Calculated properties

r²SCAN gives a (111)-oriented surface of Fe5AlB4 [Pmmm, No. 47] a surface energy γ of 2.35 J m-2.
PBEsol predicts that a (100)-oriented surface of Ba2Sb [I4/mmm, No. 139] has a surface energy γ of 0.47 J m-2.
r²SCAN predicts that a (310)-oriented surface of β-Mn-type Mo3Al2C has a surface energy γ of 2.38 J m-2.
r2SCAN+rVV10 predicts that a (11-20)-oriented surface of wurtzite aluminum nitride [P63mc, No. 186] has a surface energy γ of 2.71 J m-2.
r²SCAN predicts that the (110) surface of HfRuIrIn [F-43m] has a surface energy γ of 2.14 J m-2.
r²SCAN predicts that a (11-20)-oriented surface of YNi3Cu2 [P6/mmm, No. 191] (spin polarization neglected) has a surface energy γ of 1.90 J m-2.
r2SCAN+rVV10 predicts that a (111)-oriented surface of Cs2SiF6 (cesium hexafluorosilicate) [Fm-3m, No. 225] has a surface energy γ of 0.19 J m-2.
r2SCAN+rVV10 gives a (102)-oriented surface of ZrTe (zirconium monotelluride) [I41md, No. 109] a surface energy γ of 1.41 J m-2.
r2SCAN+rVV10 gives a (010)-oriented surface of SnICl [Pca21, No. 29] (differently terminated) a surface energy γ of 0.23 J m-2.
r²SCAN predicts that a (001)-oriented surface of Mn2Ni4InGa [P4/mmm, No. 123] has a surface energy γ of 1.88 J m-2.
r²SCAN gives a (001)-oriented surface of KBaSiTe3 [C2/m, No. 12] (remark: may be polar) a surface energy γ of 0.54 J m-2.
r²SCAN predicts that a (100)-oriented surface of Hf6N [Pmma, No. 51] has a surface energy γ of 2.08 J m-2.
r²SCAN predicts that the (0001) surface of Zr9Sn4N6 [R-3m] has a surface energy γ of 0.56 J m-2.
r2SCAN+rVV10 predicts that the (11-2) surface of K2PbSnCl6 [P21/c] has a surface energy γ of 0.21 J m-2.
r²SCAN gives a (011)-oriented surface of HfIrZn [Cmcm, No. 63] a surface energy γ of 1.90 J m-2.
r2SCAN+rVV10 predicts that the (01-2) surface of Cs6TlPb5Br18 [P-1] (remark: perhaps lowered by a distortion) has a surface energy γ of 0.24 J m-2.
r²SCAN predicts that a (40-3)-oriented surface of Pd5AgAu3In [C2/m, No. 12] has a surface energy γ of 1.17 J m-2.
r²SCAN predicts that a (310)-oriented surface of Ni3IrN [Pm-3m, No. 221] has a surface energy γ of 2.03 J m-2.
r²SCAN predicts that a (001)-oriented surface of Y4RhSn4 [C2/m, No. 12] has a surface energy γ of 0.94 J m-2.
r2SCAN+rVV10 predicts that a (01-12)-oriented surface of Ge3Si [P3m1, No. 156] (remark: may be polar) has a surface energy γ of 1.42 J m-2.
r2SCAN+rVV10 predicts that a (001)-oriented surface of orthorhombic perovskite calcium hafnate has a surface energy γ of 1.62 J m-2.
r²SCAN gives the (001) surface of Cs3PS4 [Pnma] a surface energy γ of 0.21 J m-2.
r²SCAN predicts that a (001)-oriented surface of L10 PtZn has a surface energy γ of 1.76 J m-2.
r²SCAN predicts that a (011)-oriented surface of Hf2GaAl [P21/c, No. 14] has a surface energy γ of 1.95 J m-2.
r²SCAN gives a (201)-oriented surface of Na3Li4SrAg2Mg2Te8 [C2, No. 5] a surface energy γ of 0.30 J m-2.
r²SCAN gives a (110)-oriented surface of NaAlGeO4 [I-4, No. 82] (remark: perhaps lowered by a distortion) a surface energy γ of 1.25 J m-2.
r2SCAN+rVV10 gives a (110)-oriented surface of In4Se5S [C2/m, No. 12] a surface energy γ of 0.31 J m-2.
r²SCAN gives a (11-24)-oriented surface of BaAuAs [P63/mmc, No. 194] a surface energy γ of 0.62 J m-2.
r²SCAN gives a (211)-oriented surface of chalcopyrite Ga2AsP [I-42d, No. 122] a surface energy γ of 0.94 J m-2.
r²SCAN predicts that a (210)-oriented surface of TiSi (titanium monosilicide) [P213, No. 198] has a surface energy γ of 1.34 J m-2.
r2SCAN+rVV10 gives the (001) surface of CuAu2TaTe4 [Pma2] (remark: may be polar) a surface energy γ of 0.54 J m-2.
r²SCAN predicts that a (112)-oriented surface of Na7EuBe8SiO4(AsO4)7 [I-4, No. 82] (remark: may be polar) has a surface energy γ of 0.87 J m-2.